Computed values

According to r2SCAN molecular dynamics, the recoil ejection of SiI from the surface of H/Si(111) (initially one H atop each surface Si) with 0.9 × 10¹⁴ cm⁻² of the H replaced by I (T = 0 K, supercell area 1.15 nm², one trajectory following a 30.81 eV outward normal recoil of the whole SiI species, with its Si atom 2.49 Å deeper than the topmost atom and 3 Si–Si bonds to the surface) has a rise of the SiI (at 63.31 fs) of 3.55 Å and a rise of the SiI (at 73 fs) of 4.04 Å.